{"compound": "cubic trilithium antimonide", "method": "DFT (r2SCAN)", "greatest mass of either carrier in any direction [mₑ]": 0.36}
{"compound": "thallium bismuth disulfide", "space_group": "R-3m, no. 166", "method": "DFT (r2SCAN)", "greatest mass of either carrier in any direction [mₑ]": 0.41}